Calculated properties

Q: What does r2SCAN give for orthorhombic LuPtAl [Pnma]?
A: The average Bader charge of Lu is 1.67 e, the average Bader charge of Pt is -3.27 e and the average Bader charge of Al is 1.60 e.

Task: estimate the r²SCAN+U result for trigonal K₃Ag₂NpCl₉ [P3̄m1].
Answer: occupied Np 5f band centre relative to the VBM -2.15 eV, electron occupation of the 3p subshell per chlorine atom 5.5 and occupied Cl 3p band centre relative to the VBM -3.05 eV

Task: estimate the r2SCAN result for Sc2Ir5B4 [Fmmm].
Answer: average Bader charge of Sc 1.71 e, average Bader charge of Ir -0.79 e and average Bader charge of B 0.13 e

Task: estimate the r2SCAN result for Ir-193 Mossbauer data on tetragonal VCo₂Ir [P4/mmm].
Answer: Ir Mössbauer shift δ (w.r.t. Ir metal) 1.54 mm/s

Q: What does r2SCAN give for hexagonal Sc₂RhGa₃ [P6₃/mmc]?
A: The unscreened Drude plasma frequency ħω_p is 2.00 eV, the smallest principal Drude plasma energy ħω_p is 1.55 eV, the energy of the lowest plasmon mode is 16.23 eV, the percentage of solar radiation absorbed by an opaque slab is 46 %, the visible light transmission (VLT) through a 10 nm film is 23 % and the hyperbolic bandwidth is 0.00 eV.

Task: estimate the r²SCAN+rVV10 shifted to the HSE06 gap result for elpasolite CLYB.
Answer: photon energy at which the direct absorption coefficient reaches 10 μm⁻¹ 5.64 eV, optical absorption coefficient for vertical transitions at a wavelength of 589 nm 0.00 per μm and η_max of an ideal 0.5 μm thick solar cell (direct transitions only) 0.0 %

Task: estimate the r2SCAN result for hexagonal La₆FeIn₂ [P6̄2m].
Answer: electron occupation of the 5d subshell per lanthanum atom 2.2, barycentre of the filled part of the La 5d band referenced to the Fermi energy -1.21 eV, electron occupation of the 4f subshell per lanthanum atom 0.1, barycentre of the filled part of the La 4f band referenced to the Fermi energy -0.80 eV, electron occupation of the 3d subshell per iron atom 6.6 and barycentre of the filled part of the Fe 3d band referenced to the Fermi energy -2.53 eV

Task: estimate the r2SCAN result for orthorhombic MnNiP₂ [Pmn2₁].
Answer: Drude plasma frequency 2.87 eV, rms electron group velocity at E_F 2.84 ×10⁵ m/s, product of electrical resistivity ρ and carrier mean free path λ 17.9 ×10⁻¹⁶ Ω m², lowest plasma frequency ω_p 2.38 eV, maximum plasma energy ħω_p 3.41 eV and electrical resistivity times electron mean free path (ρ·λ) for transport along the best axis 13.9 ×10⁻¹⁶ Ω m²

Task: estimate the r2SCAN result for tetragonal ordered Zr₁.₅Ti₀.₅Cu [P4mm].
Answer: average QTAIM atomic volume of Zr 18.8 Å3, average QTAIM atomic volume of Ti 13.3 Å3 and average QTAIM atomic volume of Cu 19.4 Å3

Task: estimate the r2SCAN result for CaMg14Co [Pm].
Answer: Ca 3d partial density of states at the Fermi level per eV per Ca atom 0.76 and Co 3d partial density of states at the Fermi level per eV per Co atom 0.43

Task: estimate the r2SCAN result for orthorhombic Hf₅Sn₂ [Cmcm].
Answer: Drude plasma frequency 2.91 eV, rms electron group velocity at E_F 3.62 ×10⁵ m/s, product of electrical resistivity ρ and carrier mean free path λ 21.9 ×10⁻¹⁶ Ω m², lowest plasma frequency ω_p 1.48 eV, maximum plasma energy ħω_p 3.50 eV and electrical resistivity times electron mean free path (ρ·λ) for transport along the best axis 15.2 ×10⁻¹⁶ Ω m²

Task: estimate the r2SCAN result for orthorhombic Ca₃La₃Pt₄ [Amm2].
Answer: average Bader charge of Ca 1.17 e, average Bader charge of La 1.38 e and average Bader charge of Pt -1.85 e

Q: What does r²SCAN+SOC give for cubic CrV₄Se₈ [F4̄3m]?
A: The μ₀M_spin is 0.42 T.

Q: What does r2SCAN give for L21 Cu₂ZrIn?
A: The average QTAIM atomic volume of Cu is 15.8 Å3, the average QTAIM atomic volume of Zr is 14.5 Å3 and the average QTAIM atomic volume of In is 19.0 Å3.

Q: What does r2SCAN give for tetragonal CaCu₂F₁₁ [I4/mcm]?
A: The energy above the ground-state hull is 132 meV per atom, the cohesive energy (E_coh) is 3.13 eV/atom and the volumetric mass density is 3.30 g/cm^3.

Task: estimate the r2SCAN result for monoclinic LiAg₂US₄ [P2/m].
Answer: electric field gradient (EFG) V_zz at lithium nuclei 0.03 ×10²¹ V/m², asymmetry parameter η of the Li EFG tensor 0.46, magnitude of C_Q(Li) 0.029 MHz and highest Li NQR frequency 0.015 MHz